DFT results

compound, symmetry, functional, result
Mg(BF4)2, P-3m1, HSE06, calculated min. direct gap 10.58 eV
K₂PtAs₂, #63, PBE, calculated density 4.92 g/cc; cohesion energy 3.00 eV per atom; DOS(EF) 0.83 per eV per atom